{"compound": "monoclinic HfO2", "space_group": "P2_1/c", "system": "S_{O}–Ti_{Hf}, q = -1, S = 1/2, 3-fold coordinated O site with a mean Hf–O distance of 2.08 Å, approximate C1 symmetry", "method": "r²SCAN on HSE06 geometries", "net spin on all the Hf atoms [electrons]": 0.04, "net spin on all the O atoms [electrons]": 0.08, "net spin on all the S atoms [electrons]": 0.01, "net spin on all the Ti atoms [electrons]": 0.86}